periclase (MgO), complex formed by a missing O atom and a missing O atom (v_O–v_O), charge +1, spin 1/2, about D2h symmetry, nucleus: Mg with 5 O at 2.05 to 2.10 Å, 3.09 Å from the atom with the most spin, mean of 4 alike by hybrid DFT (HSE06) (remark: the isotropic part lacks core polarization) -> isotropic part of the ²⁵Mg hyperfine tensor -7.80 MHz, anisotropic ²⁵Mg hyperfine coupling constant b (A∥ = a + 2b) -0.95 MHz